Simulation summary

When wurtzite SiGe in P6₃mc (-2% uniaxial deformation along [11̄00]) is calculated with GFN1-xTB (tight binding), the frequency of the lowest Γ-point optical mode (negative values denote imaginary frequencies) is 61.24 cm-1.
We ran PET-OMAD-S (machine-learned potential) on YInAlAs3 in I4mm and found that its frequency of the lowest Γ-point optical mode (negative values denote imaginary frequencies) is -69.78 cm-1.
We ran MACE-MPA-0 (machine-learned potential) on zirconium germanate (ZrGeO₄) in I4̄m2 and found that its frequency of the lowest Γ-point optical mode (negative values denote imaginary frequencies) is 131.5 cm-1.
We ran PET-OMat-S (machine-learned potential) on cadmoselite (cadmium selenide) (strained +2.25% in shear between [112̄0] and [11̄00]) and found that its frequency of the lowest Γ-point optical mode (negative values denote imaginary frequencies) is 36.78 cm-1.
We ran PET-OMAD-S+D3(BJ) (machine-learned potential) on Al2 N7 Sc5 in R3̄m and found that its frequency of the lowest Γ-point optical mode (negative values denote imaginary frequencies) is 94.90 cm-1.
When a 2D sheet of Br1 I1 Pb1 is calculated with MACE-MPA-0 (machine-learned potential), the frequency of the lowest Γ-point optical mode (negative values denote imaginary frequencies) is 43.83 cm-1.
When L12 Pd₃Fe is calculated with DFT-PBEsol, the frequency of the lowest Γ-point optical mode (negative values denote imaginary frequencies) is 135.4 cm-1.
We ran PET-OMat-S+D3(BJ) (machine-learned potential) on anatase (titanium dioxide) (-2% uniaxial deformation along [110]) and found that its frequency of the lowest Γ-point optical mode (negative values denote imaginary frequencies) is 118.1 cm-1.